Relaxed structures from a DFT study of these cases:
- solid Mn(C10H27Si3)(C9H21Si2) (C10H27Si3 has SMILES C[Si](C)(C)[C-]([Si](C)(C)C)[Si](C)(C)C, C9H21Si2 has SMILES C[Si](C)(C)C=C[CH-][Si](C)(C)C); molecular crystal
- gaseous Mn(C10H27Si3)(C9H21Si2) (C10H27Si3 has SMILES C[Si](C)(C)[C-]([Si](C)(C)C)[Si](C)(C)C, C9H21Si2 has SMILES C[Si](C)(C)C=C[CH-][Si](C)(C)C)

They can include metastable forms, forms that only their symmetry keeps from distorting, and reference structures, such as a clean host or a free molecule. Many lattices were held, and may come from another functional.

The crystal (Mn(C10H27Si3)(C9H21Si2), net moment 10 μB), relaxed in rev-vdW-DF2 with the lattice free:
{"group": "P-1", "cell": {"a": 10.675, "b": 11.362, "c": 13.19, "alpha": 74.3, "beta": 72.54, "gamma": 68.59}, "sites": [["C", "2i", 0.0078, 0.8412, 0.974], ["C", "2i", 0.0452, 0.5681, 0.8532], ["C", "2i", 0.0805, 0.1691, 0.276], ["C", "2i", 0.0912, 0.0611, 0.7017], ["C", "2i", 0.1408, 0.5932, 0.3121], ["C", "2i", 0.1568, 0.6215, 0.6151], ["C", "2i", 0.1995, 0.3207, 0.4555], ["C", "2i", 0.2194, 0.7609, 0.7596], ["C", "2i", 0.2342, 0.9092, 0.5188], ["C", "2i", 0.264, 0.6093, 0.9896], ["C", "2i", 0.2896, 0.8733, 0.9239], ["C", "2i", 0.3106, 0.2532, 0.739], ["C", "2i", 0.3461, 0.2418, 0.967], ["C", "2i", 0.348, 0.3581, 0.2162], ["C", "2i", 0.4055, 0.9406, 0.6444], ["C", "2i", 0.4094, 0.4598, 0.3906], ["C", "2i", 0.4185, 0.9098, 0.1918], ["C", "2i", 0.4626, 0.5661, 0.3443], ["C", "2i", 0.4992, 0.615, 0.2339], ["H", "2i", 0.0023, 0.8446, 0.0582], ["H", "2i", 0.0035, 0.4007, 0.0682], ["H", "2i", 0.0107, 0.943, 0.2975], ["H", "2i", 0.0268, 0.4677, 0.1659], ["H", "2i", 0.0381, 0.06, 0.0662], ["H", "2i", 0.0576, 0.216, 0.0229], ["H", "2i", 0.0623, 0.5861, 0.2773], ["H", "2i", 0.0671, 0.0958, 0.3491], ["H", "2i", 0.0851, 0.5727, 0.6134], ["H", "2i", 0.0865, 0.0747, 0.7826], ["H", "2i", 0.0875, 0.6326, 0.3869], ["H", "2i", 0.1072, 0.1476, 0.6439], ["H", "2i", 0.1189, 0.2973, 0.4361], ["H", "2i", 0.1256, 0.1198, 0.2061], ["H", "2i", 0.1354, 0.9071, 0.5103], ["H", "2i", 0.1385, 0.4858, 0.8632], ["H", "2i", 0.1536, 0.3631, 0.5293], ["H", "2i", 0.157, 0.2095, 0.2819], ["H", "2i", 0.1694, 0.6895, 0.5384], ["H", "2i", 0.1884, 0.6642, 0.2548], ["H", "2i", 0.2156, 0.5382, 0.9909], ["H", "2i", 0.2212, 0.3411, 0.7428], ["H", "2i", 0.2439, 0.6219, 0.0737], ["H", "2i", 0.2503, 0.3227, 0.98], ["H", "2i", 0.2541, 0.9753, 0.8864], ["H", "2i", 0.2544, 0.9968, 0.4652], ["H", "2i", 0.2575, 0.5456, 0.6158], ["H", "2i", 0.2636, 0.3595, 0.1834], ["H", "2i", 0.2707, 0.1703, 0.77], ["H", "2i", 0.2708, 0.8695, 0.0117], ["H", "2i", 0.2802, 0.2295, 0.4744], ["H", "2i", 0.3166, 0.8259, 0.488], ["H", "2i", 0.3198, 0.1518, 0.0032], ["H", "2i", 0.3423, 0.9178, 0.1473], ["H", "2i", 0.3619, 0.2503, 0.6531], ["H", "2i", 0.364, 0.9146, 0.2768], ["H", "2i", 0.3768, 0.5669, 0.9625], ["H", "2i", 0.3979, 0.4297, 0.4784], ["H", "2i", 0.402, 0.8362, 0.8933], ["H", "2i", 0.4074, 0.0319, 0.5879], ["H", "2i", 0.4108, 0.2568, 0.2344], ["H", "2i", 0.4115, 0.409, 0.1498], ["H", "2i", 0.415, 0.2471, 0.0122], ["H", "2i", 0.4253, 0.9463, 0.7198], ["H", "2i", 0.4552, 0.9946, 0.1581], ["H", "2i", 0.4585, 0.5877, 0.1787], ["H", "2i", 0.4922, 0.8637, 0.6083], ["H", "2i", 0.4937, 0.6026, 0.3993], ["Mn", "2i", 0.3948, 0.6146, 0.7176], ["Si", "2i", 0.0875, 0.7004, 0.7395], ["Si", "2i", 0.1947, 0.7717, 0.9046], ["Si", "2i", 0.2351, 0.9128, 0.6615], ["Si", "2i", 0.2754, 0.4336, 0.3416], ["Si", "2i", 0.4336, 0.2441, 0.8199]]}

A free molecule (19 C, 48 H, 1 Mn and 5 Si atoms, net moment 5 μB), relaxed in rev-vdW-DF2:
73
pbc="F F F"
H -2.242 1.32 4.928
H -0.671 2.024 5.381
H -0.749 0.369 4.735
H -1.697 4.191 1.782
H -1.172 4.507 3.455
H -2.775 3.793 3.137
H 1.377 1.243 2.557
H 1.347 2.853 3.296
H 1.075 2.689 1.554
H -0.859 3.496 -4.173
H 0.039 2.122 -3.488
H 0.131 3.719 -2.712
H -3.992 1.044 -2.383
H -2.558 0.389 -3.211
H -3.503 1.699 -3.958
H -3.952 4.007 -1.334
H -3.406 4.579 -2.932
H -2.473 4.984 -1.47
H -2.212 -2.754 -0.456
H -2.374 -2.57 -2.218
H -2.311 -1.136 -1.194
H -0.136 -0.121 -3.06
H 1.262 -1.116 -3.529
H -0.381 -1.626 -3.971
H 1.571 -4.006 -2.195
H -0.052 -4.273 -2.878
H 0.263 -4.632 -1.165
H 1.923 1.745 -0.761
H 1.832 0.947 -2.346
H 3.411 1.378 -1.652
H 3.781 -2.787 -1.18
H 3.107 -2.02 -2.635
H 4.566 -1.349 -1.874
H 3.928 -1.222 1.536
H 3.25 0.422 1.625
H 4.63 0.086 0.563
H -1.513 -2.87 1.803
H -0.55 -4.162 2.55
H -0.915 -4.226 0.813
H 2.122 -1.085 3.068
H 0.349 -1.026 3.243
H 1.254 -2.432 3.837
H 2.223 -4.497 0.326
H 2.29 -4.565 2.104
H 3.334 -3.434 1.216
H -3.212 0.871 0.01
H -2.624 0.261 2.249
H -0.618 2.562 -0.049
C -1.179 1.379 4.646
C -1.723 3.801 2.812
C 0.867 2.219 2.53
C -0.546 3.019 -3.23
C -3.118 1.313 -2.999
C -3.063 4.192 -1.959
C -1.892 -2.151 -1.317
C 0.222 -1.156 -3.175
C 0.494 -3.931 -1.982
C 2.405 0.994 -1.41
C 3.589 -1.818 -1.667
C 3.681 -0.328 0.945
C -0.658 -3.547 1.64
C 1.204 -1.688 3.024
C 2.33 -3.886 1.235
C -2.29 1.316 0.418
C -1.914 0.929 1.741
C -1.487 2.03 -0.483
C 0.89 -1.415 -0.095
Si -0.983 2.071 2.908
Si -2.044 2.616 -2.165
Si -0.007 -2.152 -1.581
Si 2.567 -0.684 -0.544
Si 0.956 -2.59 1.378
Mn -0.421 0.076 0.389
